GFN1-xTB (tight binding) predicts that GaAl2P3 [C222] (-1% biaxial strain in the (010) plane) has a cell volume per atom of 21.5 Å³ per atom.
DFT-PBE gives WMo3Se3Te5 [Pm, #6] (+1.5% biaxial strain in the (001) plane) a DOS within ~0.4 eV of EF of 0.332 states/eV per atom.
PET-OMat-S (machine-learned potential) predicts that Hf2Nb2CN3 [Pm, #6] has a minimum optical phonon frequency ω_min at the Γ point (imaginary modes negative) of 109.7 1/cm.
DFT-PBEsol gives titanium dioxide-II (remark: doubtful) an electron effective mass of 1.95 m₀. Experimentally, TiO2 (anatase, I41/amd) has an electron mass of 1 m_e (smallest effective mass, slightly oxygen-deficient).